formula  system  theory  remark  isotropic hf interaction constant a of ⁶⁹Ga [MHz]  axial hyperfine coupling constant b of ⁶⁹Ga (with A∥ = a + 2b) [MHz]
monoclinic gallia  lithium atom occupying a gallium lattice site paired with a calcium atom occupying a gallium lattice site, charge 0, spin 1/2, on the Ga site with 4 O at a mean 1.84 Å and the Ga site with 6 O at a mean 2.00 Å, about C1 symmetry, nucleus: Ga with 6 O at 1.92 to 2.18 Å, 2.18 Å from the atom with the most spin  HSE06  the isotropic part lacks core polarization  -15.9  0.95
gallium(III) nitride (GaN)  iron atom occupying a gallium lattice site paired with a calcium atom occupying a gallium lattice site, charge +1, spin 5/2, about Cs symmetry, nucleus: Ga with 4 N at 1.94 to 1.97 Å, 3.17 Å from the atom with the most spin, mean of 2 alike  r²SCAN on HSE06 geometries  the ground state is unsure; the isotropic part lacks core polarization; in a test radical the isotropic part was over 25% off the all-electron value  8.63  0.95